Calculated properties

Task: estimate the r²SCAN+rVV10 result for the (011) surface of Ba3Al2As4 in Pnma (ending in Ba over As).
Answer: E_surf 0.8 J/m2